DFT results

* BaMgS2 (barium magnesium sulfide) [Pnma, #62], (101) face: r2SCAN+rVV10 (remark: perhaps lowered by a distortion) surface energy 0.70 J/m²
* (21-30) NiAs-type SnIr surface: DFT-r2SCAN surface energy 1.56 J/m²
* (100) L12 triiron aluminide surface [Pm-3m, #221]: DFT-r2SCAN surface energy 2.35 J/m²
* Co6RhPt [P-6m2], (10-10) surface: DFT-r2SCAN surface energy 2.11 J/m²
* TaW4C5 [R3m], (01-18) surface: DFT-r2SCAN surface energy 3.13 J/m²
* YMn3B2 (yttrium manganese boride) [P6/mmm, #191], (30-31) face: DFT-r2SCAN surface energy 2.10 J/m²
* AlGeSe [P-3m1], (0001) surface: r2SCAN+rVV10 surface energy 0.12 J/m²
* (110) vanadium(V) oxide arsenate surface [P1, #1]: DFT-r2SCAN (remark: may be polar) surface energy 0.21 J/m²
* Sn3Sb4 (tin antimonide) [P-43m, #215], (310) face: r2SCAN+rVV10 (remark: may be polar) surface energy 0.59 J/m²
* Ti2Nb7MoTe16 (titanium niobium molybdenum telluride) [P-6m2, #187], (0001) face: DFT-r2SCAN surface energy 0.48 J/m²
* MnCoAs (manganese cobalt arsenide) [F-43m, #216], (211) face: DFT-r2SCAN surface energy 1.66 J/m²
* (101) InSbSe surface [Pm, #6]: r2SCAN+rVV10 (remark: may be polar) surface energy 0.42 J/m²
* Be4BP [Pnma], (100) surface: DFT-r2SCAN surface energy 1.22 J/m²
* (10-11) B6Sb surface [R-3m, #166]: DFT-r2SCAN surface energy 1.56 J/m²
* CuFe2O2F4 [P42/mnm], (210) surface: r2SCAN+rVV10 (remark: may be polar) surface energy 1.16 J/m²
* BaWSe4 (barium tungsten selenide) [Pnma, #62], (111) face: r2SCAN+rVV10 (remark: perhaps lowered by a distortion) surface energy 0.31 J/m²
* (10-11) Li3GeS2 surface [R-3m, #166]: DFT-r2SCAN surface energy 0.61 J/m²
* (110) lithium borocarbide surface [I41md, #109]: DFT-r2SCAN surface energy 0.92 J/m²
* (121) manganese monosulfide surface [Ibam, #72]: DFT-r2SCAN (remark: perhaps lowered by a distortion) surface energy 0.51 J/m²
* CuIn5S8 (copper indium sulfide) [F-43m, #216], (100) face: r2SCAN+rVV10 surface energy 0.48 J/m²
* (110) lithium orthophosphate surface [P-43n, #218]: DFT-r2SCAN (remark: may be polar) surface energy 1.25 J/m²
* (10-2) lithium tetraiodogallate surface [P21/c, #14]: r2SCAN+rVV10 surface energy 0.15 J/m²
* CuZnVO4 [I212121], (101) surface: r2SCAN+U+rVV10 surface energy 0.80 J/m²
* (103) Be6SiP2S surface [P-4m2, #115]: r2SCAN+rVV10 (remark: may be polar) surface energy 0.93 J/m²
* Fe-Ni compound FeNi2 [Cmmm, #65], (001) face: DFT-r2SCAN surface energy 2.59 J/m²
* NaNi4O8 (sodium nickel oxide) [C2/m, #12], (001) face: DFT-r2SCAN (remark: may be polar) surface energy 0.49 J/m²
* (10-13) Ta5CN4 surface [P-6m2, #187]: DFT-r2SCAN surface energy 3.03 J/m²
* (21-31) tricopper phosphide surface [P63cm, #185]: r2SCAN+rVV10 surface energy 1.18 J/m²
* MnIrAl2 [P4/mmm], (101) surface: DFT-r2SCAN surface energy 1.98 J/m²
* (11-20) GaCdAsS surface [R3m, #160]: DFT-r2SCAN surface energy 0.55 J/m²
* (101) MnP-type iron monoarsenide surface [Pnma, #62]: DFT-r2SCAN surface energy 1.05 J/m²
* (01-1) BaCl2F7 surface [P1, #1]: DFT-r2SCAN surface energy 0.24 J/m²